Calculations on a parallel bilayer of SnSe2 on GaSe with its upper layer shifted 7/12 of the cell's long diagonal from AbbA AbC stacking (sites lettered from the bottom, anions in capitals, strained to a common lattice, AbbA BcA is at 1/3) with r2SCAN+rVV10 (remark: not checked against measurements) yield a stacking energy relative to AbbA BcA of 12.73 meV per unit cell, a van der Waals gap (distance between facing atomic planes) of 3.315 angstrom and an electrostatic potential difference (vacuum above minus vacuum below) of -18.8 mV.
With DFT (LDA), we obtain for a parallel two-layer stack with InSe (AbbA sites) below and CdBr2 (CaB sites) above (sites lettered from the bottom, anions in capitals, strained to a common lattice) (remark: not checked against measurements) a stacking energy relative to AbbA BcA of 0.63 meV per unit cell, a van der Waals gap (distance between facing atomic planes) of 2.971 angstrom, an electrostatic potential difference (vacuum above minus vacuum below) of 103.5 mV, an in-plane rigid-layer mode frequency of 13.8 1/cm and a rigid-layer LBM frequency of 24.8 1/cm.
With r2SCAN+rVV10, we obtain for a parallel bilayer of HfSe2 on GaSe in AbbA AbC stacking (sites lettered from the bottom, anions in capitals, strained to a common lattice) (remark: not checked against measurements) a stacking energy relative to AbbA BcA of 73.09 meV per unit cell, a van der Waals gap (distance between facing atomic planes) of 3.829 angstrom and an electrostatic potential difference (vacuum above minus vacuum below) of -105.3 mV.
With DFT (LDA), we obtain for a parallel two-layer stack with GaSe (AbbA sites) below and ZrS2 (CaB sites) above (sites lettered from the bottom, anions in capitals, strained to a common lattice) (remark: not checked against measurements) a stacking energy relative to AbbA BcA of 22.40 meV per unit cell, a van der Waals gap (distance between facing atomic planes) of 3.027 angstrom, an electrostatic potential difference (vacuum above minus vacuum below) of -8.8 mV, an in-plane rigid-layer mode frequency of 11.3 1/cm and a rigid-layer LBM frequency of 31.4 1/cm.